DFT results

crystal & space group & system & theory & lattice constant a [Å] & lattice constant b [Å] & lattice constant c [Å] & mean distance from the doped site to its nearest neighbour [Å] & change in volume per atom [%] \\
\hline
HfSn$_2$SiO$_8$ & #65 & Cl dopant on an O site (next to 1 Si), 1 in every 16 substituted & PBEsol & 6.796 & 6.463 & 6.325 & 2.355 & 4.528 \\